DFT results

We ran DD-r²SCANH on Ga2Al2AsSb3 (space group P-4m2) and found that its computed widest DOS gap near the Fermi level E_F is 1.167 eV and its computed energy of the lowest unoccupied state relative to the highest occupied state is 1.167 eV. When Mn substituting for Zn (site 4 of 5) in CdZn5O6 (space group Pm) (1 in 10) is calculated with M08-HX (remark: doubtful), the computed widest DOS gap near the Fermi level E_F is 4.077 eV and the computed energy of the lowest unoccupied state relative to the highest occupied state is 4.077 eV. We ran CAM-B3LYP on BiVO4 (space group C2) and found that its computed widest DOS gap near the Fermi level E_F is 7.261 eV and its computed energy of the lowest unoccupied state relative to the highest occupied state is 7.261 eV. When Na₂GeHfSe₄ (space group P2/m, #10) is calculated with mBJ, the computed widest DOS gap near the Fermi level E_F is 0.712 eV and the computed energy of the lowest unoccupied state relative to the highest occupied state is 0.712 eV.